{"formula": "YCo3Ni2", "sg": "Cmmm", "xc": "PBEsol", "ρ_calc [g/cm^3]": 8.079, "mean nearest-neighbour (NN) spacing [Å]": 2.439, "a [Å]": 4.887, "b lattice parameter [Å]": 8.299, "lattice constant c [Å]": 3.883, "average nearest-neighbor distance around Ni (CN = 6) [Å]": 2.413}
{"formula": "Cu2SeSO8", "sg": "Amm2", "xc": "PBEsol", "ρ_calc [g/cm^3]": 4.426, "mean nearest-neighbour (NN) spacing [Å]": 1.637, "a [Å]": 6.480, "b lattice parameter [Å]": 5.386, "lattice constant c [Å]": 7.872, "average nearest-neighbor distance around Se (CN = 4) [Å]": 1.677}